DFT results

BaHfAsPO8 (Cm) by DFT (r2SCAN) => energy of mixing from BaHfP2O8 and BaHfAs2O8 in the C2/m structure 4.275 meV/atom